First-principles data

r2SCAN predicts that Ni2PtFe [F222, no. 22] has a density of states within about 0.4 eV of the Fermi energy of 0.745 states/eV per atom, a degree of spin polarisation around E_F of -61.59 % and a largest local spin magnetic moment μ_spin of 3.278 μB.
r2SCAN predicts that BiSrBaAsO6 [R3, no. 146] has a formation enthalpy of -2.11 eV atom⁻¹.